r²SCAN+D3(BJ) predicts that Mg2SeBr2 (C2/m) has a K_0 of 29 GPa.